{"compound": "MgZn3S3Se", "space_group": "Cm, No. 8", "system": "(010) slab, 7.8 Å film", "method": "PBEsol", "E_surf [J/m2]": 0.44}
{"compound": "LiBi2", "space_group": "Cmcm, No. 63", "system": "(010) slab, 7.6 Å film", "method": "rVV10", "electronic density of states near the Fermi level (within about 0.2 eV) [states/eV per atom]": 0.490}